DFT results

Formula & Symmetry & Case & Method & Remark & Result \\
\hline
Nb2C & - & (10-10) surface slab, about 8 Å thick, with tantalum in place of the outermost niobium & RPBE & - & electronic density of states near the Fermi level (within about 0.2 eV) 0.928 states/eV per atom \\
(110)-oriented MnCo2Pd surface & #99 & t_film = 7.8 Å & PBE & - & electronic density of states near the Fermi level (within about 0.2 eV) 0.906 states/eV per atom; spin polarization around the Fermi energy -54.86 %; max. atomic spin moment ms 3.988 μ_B \\
bcc In & - & - & r2SCAN & - & electronic density of states near the Fermi level (within about 0.2 eV) 0.451 states/eV per atom; average band velocity magnitude at EF 15.58 10⁵ m/s \\
(11-20)-oriented CoNiSi4 surface & #166 & t_film = 9.4 Å & r2SCAN & - & electronic density of states near the Fermi level (within about 0.2 eV) 0.360 states/eV per atom \\
(11-20)-oriented PbSi5 surface & #156 & t_film = 4.0 Å & LDA & - & electronic density of states near the Fermi level (within about 0.2 eV) 0.547 states/eV per atom \\
NaFeAs & - & (100) surface slab, around 8 Å in thickness, indices relative to the ordered structure's axes, outermost As exchanged for Sn & revPBE & - & electronic density of states near the Fermi level (within about 0.2 eV) 0.862 states/eV per atom; spin polarization around the Fermi energy -23.45 %; max. atomic spin moment ms 2.159 μ_B \\
2H-TaS2 & P63/mmc & - & PBE & - & electronic density of states near the Fermi level (within about 0.2 eV) 0.741 states/eV per atom \\
PdNiGe2 & #31 & - & PW91 & - & electronic density of states near the Fermi level (within about 0.2 eV) 0.332 states/eV per atom \\
HfZrCO & #160 & - & PBEsol & - & electronic density of states near the Fermi level (within about 0.2 eV) 0.279 states/eV per atom; average band velocity magnitude at EF 6.885 10⁵ m/s \\
Ti2MoAl & #225 & - & LDA & - & electronic density of states near the Fermi level (within about 0.2 eV) 0.696 states/eV per atom; average band velocity magnitude at EF 3.177 10⁵ m/s \\
PtPdGe2 & P21/m & (010) surface, 7.3 Å film & PW91 & - & electronic density of states near the Fermi level (within about 0.2 eV) 0.392 states/eV per atom \\
Sc2Y & #166 & - & PBEsol & - & electronic density of states near the Fermi level (within about 0.2 eV) 1.641 states/eV per atom; average band velocity magnitude at EF 2.230 10⁵ m/s \\
(10-11)-oriented Co6MoSi6 surface & #191 & t_film = 7.3 Å & r2SCAN & - & electronic density of states near the Fermi level (within about 0.2 eV) 0.693 states/eV per atom \\
(101)-oriented SrFe2As2 surface & #139 & t_film = 11.1 Å & PBE & doubtful & electronic density of states near the Fermi level (within about 0.2 eV) 1.050 states/eV per atom \\
C11b Ti2Pd & - & - & AM05 & - & electronic density of states near the Fermi level (within about 0.2 eV) 0.621 states/eV per atom; average band velocity magnitude at EF 4.202 10⁵ m/s \\
NiZn & - & (110) surface slab, about 8 Å thick, with platinum in place of the outermost zinc & PBEsol & doubtful & electronic density of states near the Fermi level (within about 0.2 eV) 1.215 states/eV per atom; spin polarization around the Fermi energy -24.01 % \\
(010)-oriented HfWO4 surface & #65 & t_film = 10.4 Å & LDA & - & electronic density of states near the Fermi level (within about 0.2 eV) 0.690 states/eV per atom \\
AuSn2 & #139 & - & WC & - & electronic density of states near the Fermi level (within about 0.2 eV) 0.344 states/eV per atom \\
(11-20)-oriented HfTaC2 surface & #166 & t_film = 4.8 Å & PBEsol & - & electronic density of states near the Fermi level (within about 0.2 eV) 0.493 states/eV per atom \\
NaAlSi & - & (100) surface slab, about 8 Å thick, with zinc in place of the outermost aluminum & LDA & doubtful & electronic density of states near the Fermi level (within about 0.2 eV) 0.628 states/eV per atom \\
vulcanite (CuTe) & Pmmn & sheet, 2 layers & PBE+D3(BJ) & - & electronic density of states near the Fermi level (within about 0.2 eV) 0.342 states/eV per atom \\
(10-11)-oriented Pt3Pd2 surface & #166 & t_film = 7.1 Å & PBEsol & - & electronic density of states near the Fermi level (within about 0.2 eV) 1.814 states/eV per atom \\
(111)-oriented Al surface & #225 & t_film = 9.2 Å & RPBE+D3 & - & electronic density of states near the Fermi level (within about 0.2 eV) 0.456 states/eV per atom \\
SrLaPd4As4 & #12 & - & PBE & - & electronic density of states near the Fermi level (within about 0.2 eV) 0.373 states/eV per atom \\